the gas-phase dissociative ionization e⁻ + ZnEt2(OH2) → ZnEt(OH2)⁺ + C2H5 + 2 e⁻ was studied in CCSD(T)//ωB97X-D3(BJ) (remark: not checked against measurements), where its thermochemical threshold at 0 K equals 8.42 eV. Within r²SCAN with HSE06 band edges, Li_{i} in ordered Ga0.125Al0.875N (Cm) (ordered phase of the alloy) (remark: a lower state may be missing) is found to have a highest stable charge state of 1 e and a lowest value of q among the stable charge states of 0.00 e. Within r²SCAN ΔSCF on r²SCAN+rVV10 geometries, an N atom (in C12H33HfN4; bonded to H, 2 C and Hf) of reacted Hf(NEtMe)4 (turned into C12H33HfN4 (with H from the slab, on Hf and O)) on hydroxylated monoclinic HfO2(-111), with 2.3 terminal OH, 2.3 bridging OH and 2.3 H2O per nm² (coverage 0.76 per nm²) (remark: its lab check passed, but had no case like this; other products may be lower) is found to have a N 1s core ionization energy (relative to the vacuum level of the surface with no adsorbate, calibrated using one experimental peak) of 404.61 eV. Within hybrid DFT (HSE06), a Si dangling bond (backed by two O and one Si) near the interface of SiO2 on Si0.75Ge0.25(110) strained to Si (1.4 Å into the amorphous SiO2 from interface 1, total charge 0, reaction: Si• + H2S → Si-SH + H) (remark: one path at one site in one model; the bonds that change differ from those named; the released atom ends up bonded, not free; an end point may not be fully relaxed; more than one step, with one saddle converged; the path dips below its start; not checked against measurements) is found to have an E_a (forward) of 0.23 eV. Within DFT (r2SCAN), the recoil ejection of MoCl from the surface of initially bare Mo(110), then modified (added Cl: 3.6 per nm²) (kick along the outward normal to the group MoCl as a whole with ligands that it shared with its neighbours, which has 10 Mo-Mo and 2 Cl-Mo bonds to the surface and whose Mo lies 1.92 Å below the highest atom, 0.84 nm² cell at 0 K) (remark: this method missed its lab check on differences between elements' cohesive energies) is found to have an energy to remove a neutral MoCl fragment to infinity without any relaxation of 8.55 eV. the dissociation of adsorbed SiF into adsorbed F and Si on Ir(100) was studied in harmonic transition-state theory on rev-vdW-DF2 (remark: this method missed its lab check on barriers), where its log10 k_fwd (s⁻¹) at 200 °C equals -11.4, its log10 k_fwd (s⁻¹) at 300 °C equals -7.1, its log10 k_fwd (s⁻¹) at 400 °C equals -4.1 and its log10 of the reverse rate constant in s⁻¹ at 300 °C, per site at unit coverages equals 7.6. the reaction Ru(dmpd)2* → Ru(dmpd)* + dmpd* on Ru(0001) precovered with 0.6 dmpd per nm² (1.59 nm² cell, dmpd: 2,4-dimethylpentadienyl) was studied in harmonic transition-state theory on r²SCAN+rVV10//rev-vdW-DF2 (remark: the same calculation in rev-vdW-DF2 missed its lab check on clean surfaces' barriers; the path may rise further; only an estimate, as no saddle converged; may be too fast, as any rise to the separated fragments isn't counted), where its log10 k_fwd (s⁻¹) at 200 °C equals 1.4, its log10 k_fwd (s⁻¹) at 300 °C equals 3.5 and its log10 k_fwd (s⁻¹) at 400 °C equals 5.0. Within r²SCAN+rVV10, polar orthorhombic (Pca21) HfO2 with Y on 6.25% of the cation sites and Ta on 6.25% of the cation sites ((001) film at 0% biaxial strain, one quasi-random Hf28Y2Ta2O64 cell, uniform polarization reversal through the tetragonal structure) is found to have a V/N_cation at the transition state of 33.35 Å3 and a theoretical band-gap energy (at the transition state) of 4.42 eV. an unsupported 2-cation-layer Hf0.5Zr0.5O2 (001) slab cleaved from the monoclinic P21/c phase (alternating Hf and Zr planes, 2 H2O adsorbed per 27 Å² cell on each surface) was studied in LDA on r²SCAN+rVV10 geometries (remark: not checked against measurements; sensitive to the arrangement of H), where its absolute vacuum-level difference between the two surfaces equals 0.11 eV. Within HISS, S-decorated O vacancy near the interface of amorphous HfO2 on amorphous In2O3 (distance from interface 1 into the amorphous HfO2: 5.4 Å) (remark: one site in one model; a nearby site is lower; a lower state of another sort isn't counted; a lower structure may be missing; not checked against measurements) is found to have a S binding energy at fixed charge state q = +2 (free-atom reference, positive = bound) of 2.29 eV and a binding energy of S relative to a free S atom (positive if bound), Fermi level at the CBM of amorphous In2O3 of 3.83 eV. Within HSE06-D3(BJ) on r²SCAN+rVV10 geometries, an antiparallel GaSe-type AlSe/ZrS2 heterobilayer (AlSe on top) in AbC/BaaB stacking (stacking order: bottom → top, anions: uppercase, in-plane lattices: strained to match) (remark: not checked against measurements; sensitive to the layer spacing, which this method didn't relax) is found to have an energy relative to AbC AccA stacking of 17.63 meV per unit cell. Within PBEsol on r²SCAN geometries, vacancy-mediated migration of K in cobalt silicide (CoSi2) (Fm-3m) (substituting for Si, as a complex with a vacant Si site) (remark: not checked against measurements; an upper bound; activation energies built on it missed their lab check) is found to have a migration barrier in all three dimensions of 3.39 eV. Within HSE06 on r²SCAN+rVV10 geometries, vacancy-compensated Ca-doped zinc-blende AlN (12.5% of cation sites substituted, 4.17% of N sites vacant) (stress-free, Al42Ca6N46 SQS supercell, one configuration) (remark: not checked against measurements) is found to have a total energy relative to the wurtzite structure of 113.0 meV per formula unit. SiMe3Cl adsorbed on bare monoclinic ZrO2(001) (coverage 0.93 per nm², intact) was studied in r²SCAN+rVV10 (remark: not checked against measurements; the surface is metastable, as it has a lower form; at best metastable, as a reacted form is lower in r2SCAN+rVV10; a bond of the surface opens), where its ΔE_ads (negative means binding) equals -1.30 eV. The reaction Ti* + NH3(g) → Ti(NH3)* at a top Ti atom (originally bonded to 4 O and 2 F) on fluorinated anatase TiO2(101) (10.3 F nm⁻²) (simulation cell with a 1.16 nm² cross-section parallel to the surface) was studied in HSE06-D3(BJ)//r²SCAN+rVV10 (remark: not checked against measurements), where its ΔE_uptake of the ligand equals -0.65 eV. The recoil ejection of AlF from the surface of initially bare Al(111), then modified (added F: 3.6 per nm²) (kick along the outward normal to the group AlF as a whole, which has 3 Al-Al and 2 Al-F bonds to the surface and whose Al lies 1.57 Å below the highest atom, 0.83 nm² cell at 0 K) was studied in r²SCAN molecular dynamics (remark: this method missed its lab check on differences between elements' cohesive energies; the threshold for a recoil of one of its atoms alone could be quite different), where its threshold recoil energy E_th equals 5.50 eV and its ratio of the threshold recoil energy T_th to the fixed-atom removal energy E_rem equals 1.44.